NbSeTe [P3m1]; rVV10 (remark: doubtful: it includes the strain energy of another functional's geometry); energy relative to the P-6m2 order with 35% unlike pairs -1.797 meV/atom